| formula | space group | case | method | remark | result |
|---|---|---|---|---|---|
| body-centered cubic Ru | - | - | LDA | - | density of states within about 0.2 eV of the Fermi level 1.845 states/eV per atom; mean Fermi velocity 3.889 10⁵ m/s |
| Ti5Al2C3 | R-3m | +3% biaxial strain in the (0001) plane, other dimensions held | PBEsol | - | density of states within about 0.2 eV of the Fermi level 0.321 states/eV per atom; energy relative to the unstrained cell 28.40 meV/atom; mean in-plane stress, positive in tension 11.15 GPa |
| TaNb₃Sb₄ | Cm | - | PBEsol | doubtful: it includes the strain energy of another functional's geometry | energy of formation -0.2 eV per atom |
| SiGe5N8 | Pm | - | PET-MAD-S 1.6 (machine-learned potential) | - | energy of formation -0.4 eV per atom |
| VWMo₂S₈ | P3m1 | - | PBE+D3(BJ) | - | density of states within about 0.4 eV of the Fermi level 0.157 states/eV per atom; spin polarisation near the Fermi level -22.19 %; largest spin moment on one atom 0.727 μB |
| Bi₃SbPO₄Cl | Cm | - | PBE | - | shortest distance from Bi to its first shell of neighbours 2.176 Å; longest distance from Bi to its first shell of neighbours 2.368 Å |
| PtH | Fm-3m | - | PBEsol | - | density of states within about 0.2 eV of the Fermi level 0.264 states/eV per atom; mean Fermi velocity 7.317 10⁵ m/s |
| Ba4GaTaO8 | C2/m | +3.6% uniaxial strain along [100] | MACE-MPA-0 (machine-learned potential) | - | energy relative to the unstrained cell 7.342 meV/atom; uniaxial stress, positive in tension 3.775 GPa |